Si, substitutional N dopant neighboring a substitutional Al dopant, charge -1, spin 1/2, about Cs symmetry, nucleus: Si with 4 Si at 2.35 to 2.36 Å, 5.84 Å from the atom with the most spin, mean of 2 alike | HSE06 | Voronoi atomic spin population ρ: 0.018 electrons | net s-electron spin within the atom's projector augmented-wave sphere: 0.002 electrons | local p-channel spin population (PAW-sphere projection): 0.006 electrons